DFT results

TiSi2 (space group Fddd), unsupported (001) film with a thickness of 2.98 nm, made, slab of 14 atomic planes plus an ordered array of 5.1 fluorine adatoms per nm² on the upper face, indexed with a shortest and c longest by RPBE on rescaled r2SCAN geometries (remark: this method missed its lab check on elements' work functions) -> work function Φ averaged over both faces 4.56 eV
OH-covered Al-terminated Ni2Al3(10-11), in-plane cell area 1.21 nm² by rev-vdW-DF2 -> work function at an adsorbate density of 0.8 nm⁻² 3.73 eV, mean atoms-in-molecules (Bader) net charge per adsorbate at 0.8 per square nanometre -0.94 e, work function at an adsorbate density of 4.1 nm⁻² 3.75 eV, mean atoms-in-molecules (Bader) net charge per adsorbate at 4.1 per square nanometre -0.92 e, work function at an adsorbate density of 5.8 nm⁻² 3.69 eV, mean atoms-in-molecules (Bader) net charge per adsorbate at 5.8 per square nanometre -0.91 e
Al3Pt2 (space group P-3m1), isolated [0001] wire in vacuum, 1.25 nm in diameter,, 40-atom Al24Pt16 repeat unit by PBEsol on rescaled r2SCAN geometries (remark: this method missed its lab check on elements' work functions) -> WF 4.59 eV
F-adsorbed Au(111) (θ = 20.6 F/nm², initially adsorbate-free surface), surface area of 0.87 nm² per cell by rev-vdW-DF2//r2SCAN+rVV10 (remark: a rebuilt layer, which a real surface needn't reach; r2SCAN+rVV10 missed its lab check on level shifts) -> work function (WF) 7.64 eV, change in surface work function compared with the surface before modification 2.20 eV